Computed values

According to HSE06, neutral Ca on the Pt site (next to 3 Ca, 2 Ga and 4 Sn) in Ca$_2$Pt$_2$GaSn$_3$ (space group Cm) (32-atom simulation cell, with respect to the elemental phases) (remark: doubtful: it includes the strain energy of another functional's geometry) has a ΔE$_f$ of 3.44 eV.
At the PET-OMat-S (machine-learned potential) level, Cs$_2$ZnSnSe$_4$ (space group I-42m) shows a G$_{VRH}$ of 9.38 GPa, a VRH-averaged elastic modulus E of 23.72 GPa, an elastic stiffness coefficient c$_{11}$ of 29.22 GPa, an elastic stiffness coefficient c$_{12}$ of 8.33 GPa, an elastic stiffness coefficient c$_{13}$ of 3.74 GPa and an elastic stiffness coefficient c$_{33}$ of 67.75 GPa.
According to SOGGA, VCo3 (space group Pm-3m) has a density of states N(E) averaged over approximately E$_F$ ± 0.4 eV of 1.005 states/eV per atom.
According to optB88-vdW, Cs$_2$PdH$_2$ (space group Pnnm) has a directional harmonic mean hole mass ⟨1/m$_h$*⟩⁻¹ of 0.836 m0.
At the r²SCAN+SOC level, neutral Cu on the Zn site (site 1 of 3) in TaCu$_4$Zn$_5$ (space group P4/mmm) (40-atom simulation cell, with respect to the elemental phases) (remark: doubtful: it includes the strain energy of another functional's geometry) shows a ΔE$_f$ of 0.19 eV.
When undoped LiNbO3 (R3c) is measured, the band gap is 4.0 eV (approximate value). At the HSE06 level, Se substituting for Nb in rhombohedral LiNbO$_3$ (space group R3c) (1/8 substitution) shows a calculated widest band gap in the vicinity of the Fermi level of 2.133 eV, a calculated gap between the highest occupied and lowest unoccupied levels of 1.038 eV, a total magnetic moment per cell of 1 Bohr magnetons and a largest single-site spin moment (m$_{max}$) of 0.157 Bohr magnetons.
At the HSE06 level, S substituting for Te (next to 2 Cd and 2 Hg) in ordered Cd$_{0.625}$Hg$_{0.375}$Te (space group P-4) (6.25% S-doped) shows a calculated widest band gap in the vicinity of the Fermi level of 0.850 eV and a calculated gap between the highest occupied and lowest unoccupied levels of 0.850 eV.
Experiment gives TiSi2 (Fddd) a work function of 4 eV (approximate mid-value of reported values). According to r2SCAN, the (0001) surface of C40 TiSi2 (space group P6222) (4.4 Å film) has a work function of 3.97 eV.
Experimentally, bulk CaTl3 (Pm-3m) has a band gap of 0 eV (a metal, no gap). According to PBEsol, the (311) face of CaTl$_3$ (space group Pm-3m) (film 8.6 angstroms in thickness) has a calculated E$_g$ of 0.00 eV.
According to HSE06, a neutral vacancy on the In sublattice (site 2 of 3) in Pd$_6$CuIn$_5$ (space group C2/m) (periodic cell with 24 atoms) has a density of states N(E) averaged over approximately E$_F$ ± 0.4 eV of 0.295 states/eV per atom.
According to PBEsol, a neutral vacancy on the Ir sublattice in MgFeIr$_2$ (space group P4/mmm) (32-atom simulation cell, with respect to the elemental phases) has a ΔE$_f$ of 2.02 eV.
According to PBEsol, Ni substituting for Co in Fe2CoGe (space group F-43m) (1 in 8) has an energy of substitution of 0.11 eV.
According to r²SCAN+SOC, Cu substituting for Pd (11-fold site) in Ca2Pd6Ga (space group C2/m) (1 in 24) (remark: doubtful: it includes the strain energy of another functional's geometry) has an energy of substitution of 0.49 eV.
According to HSE06, the (311) face of RhCo$_3$ (space group Pm-3m) (film 4.3 angstroms in thickness) has a net magnetization of 1.82 μB per atom.
At the r²SCAN+SOC level, the (100) surface of TlInF3 (space group I4/mmm) (6.5 Å film) shows a surface energy of 0.35 J/m^2.
At the r2SCAN level, a neutral vacancy on the Pd sublattice in PdCuAsO (space group P4/nmm) (periodic cell with 32 atoms) shows a density of states N(E) averaged over approximately E$_F$ ± 0.4 eV of 0.411 states/eV per atom.
According to PBEsol, the (100) face of LaAg$_3$Al (space group I4mm) (film 8.6 angstroms in thickness) (remark: doubtful) has a density of states N(E) averaged over approximately E$_F$ ± 0.2 eV of 0.576 states/eV per atom.
At the OFR2 level, the (10-10) surface of Pd6Sn2Si (space group P-62m) (18.0 Å film) (remark: doubtful: it includes the strain energy of another functional's geometry) shows a surface energy of 1.35 J/m^2.
At the r²SCAN+D3(BJ) level, Te substituting for S (site 2 of 8) in MoVSn2S8 (space group P3m1) (1 in 32) (remark: doubtful: the average over energy may be far from the value at the Fermi level itself, and can even change the other way) shows a spin polarization P close to the Fermi level of 24.92 %.
At the r2SCAN level, Ba2PbNb2O8 (space group R-3m) shows a calculated E$_g$ of 3.76 eV.
According to r2SCAN, Bi substituting for Ge (site 2 of 2) in MgSnGe2O6 (space group R3) (1 in 8) (remark: doubtful) has an energy of substitution of 4.15 eV.
At the PBEsol level, the (010) face of NiCu$_5$Al$_4$ (space group Cm) (film 4.1 angstroms in thickness) shows a calculated E$_g$ of 0.00 eV.
At the HSE06+D3 level, an atomically thin sheet of ZrSn$_2$S$_5$Se (space group Cm) (1-layer slab) shows an E$_{vac}$ − E$_{VBM}$ of 6.77 eV.
According to PBEsol, the (11-20) face of CrWN$_2$ (space group R3m) (film 8.5 angstroms in thickness) (remark: not the ground state; doubtful) has a work function of 4.53 eV.
According to HISS, the (110) face of Ba$_5$Sr$_4$Mg (space group P4/mmm) (film 9.2 angstroms in thickness) has a calculated E$_g$ of 0.00 eV.
At the optB88-vdW level, Ag substituting for Au in CaAu$_2$Zn$_2$Ga$_2$ (space group R-3m) (12.5% Ag-doped) shows a density of states N(E) averaged over approximately E$_F$ ± 0.4 eV of 0.369 states/eV per atom.
At the EAM (force field) level, Ta$_3$WMo$_8$ (space group Immm) shows a lowest zone-centre optic mode frequency (negative when imaginary) of 104.7 cm^-1.
According to PBEsol, W substituting for Cr (6-fold site) in Nb3Cr3C (space group Fd-3m) (1 in 12) has an energy of substitution of 0.11 eV.
According to r²SCAN+D3(BJ)-ATM+SOC, CsIBr (space group Cm) has a mean atomic volume of 51.8 Å^3/atom.
At the vdW-DF2 level, a neutral vacancy on the Cl sublattice in SrClBr (space group P4/nmm) (periodic cell with 24 atoms) (remark: doubtful: a missing or small moment may come from starting with too little spin, or none) shows a calculated widest band gap in the vicinity of the Fermi level of 3.174 eV and a calculated gap between the highest occupied and lowest unoccupied levels of 0.000 eV.
At the vdW-DF2 level, LaPtSbO$_6$ (space group P312) (remark: doubtful) shows a directional harmonic mean hole mass ⟨1/m$_h$*⟩⁻¹ of 2.455 m0.
At the r2SCAN level, the (11-20) face of Ge$_2$Si$_7$C (space group R3m) (film 3.7 angstroms in thickness) shows a surface energy of 0.89 J/m^2.